{"formula": "Hf₅TiC₂N₄", "sg": "P3̄m1, trigonal", "case": "neutral Hf-site vacancy (VHf) (site 3 of 3), 36-atom cell, chemical potentials of the pure elements", "xc": "HSE", "remark": "doubtful: it includes the strain energy of another functional's geometry", "formation energy [eV]": 1.9}
{"formula": "Ta₃S₅", "sg": "P1, triclinic", "case": "As at the S position (AsS) (site 7 of 10), site fraction 1/20", "xc": "r²SCAN", "energy of substitution [eV]": 2.2}
{"formula": "Mg2InBi", "sg": "Pmmn", "case": "(100) surface, 8.0 Å film", "xc": "DFT-LDA", "remark": "doubtful: it includes the strain energy of another functional's geometry", "γ_surf [J/m²]": 0.4}
{"formula": "ScAgSe₂(100)", "sg": "P2₁2₁2₁, orthorhombic", "case": "7.9 Å thick film", "xc": "r²SCAN", "ionization energy [eV]": 5.8}